DFT results

## Pd2PtC2 in C2, -1.5% isotropic strain within the (010) plane
HSE results
DOS within ~0.2 eV of E_F: 0.296 states/eV per atom
energy difference ΔE with respect to the unstrained lattice: 3.159 meV/atom
⟨σ_∥⟩ (tension positive): -2.936 GPa

## WAl8 in I4/mmm
HSE results
mean atomic volume: 15.8 A^3/atom

## CdI3 in C2, +1.6% biaxial strain in the (100) plane
r²SCAN results
a: 13.13 Å
lattice constant b: 7.041 Å
unit cell dimension c: 9.462 Å
theoretical density: 4.367 g/cm³
mean nearest-neighbour distance: 2.838 Å
smallest first-neighbour distance of iodine: 2.820 Å

## Ag2Zn2F7 in C2/m
SevenNet-l3i5 (machine-learned potential) results
remark: doubtful: it relaxed to a cell whose proportions differ from the given one's by over 8%
formation energy: -1.74 eV atom⁻¹